DFT results

tetragonal Co3 Mn4 Ni1(110) slab (P4/mmm), 10.0 Å thick film by HSE06 (remark: doubtful: it includes the strain energy of another functional's geometry) => specific surface energy 1.32 J/m^2
orthorhombic Rh1 Sn4(010) slab (Ccce), 11.5 Å thick film by LDA (remark: doubtful: it includes the strain energy of another functional's geometry) => specific surface energy 0.73 J/m^2
HfAu5 (Cmmm), (010) surface, 6.0 Å film by HSE06 (remark: doubtful: it includes the strain energy of another functional's geometry) => specific surface energy 1.00 J/m^2
monoclinic Bi1 S3 Sc1(100) slab (P2$_{1}$/m), 18.3 Å thick film by BEEF-vdW (remark: doubtful: it includes the strain energy of another functional's geometry) => specific surface energy 0.59 J/m^2
orthorhombic Ge1 Rb2 Zn1(010) slab (Cmcm), 15.7 Å thick film by vdW-DF2 (remark: doubtful: it includes the strain energy of another functional's geometry) => specific surface energy 0.53 J/m^2
tetragonal Ru5 Si4 Ta1(101) slab (P4/mmm), 5.7 Å thick film by PBEsol => specific surface energy 2.87 J/m^2
rhombohedral Al1 Ba1 Zn2(11-20) slab (R-3m), 4.4 Å thick film by PBEsol => specific surface energy 0.77 J/m^2
Rb2AgNbS4 (Fddd), (100) surface, 4.4 Å film by r2SCAN => specific surface energy 1.02 J/m^2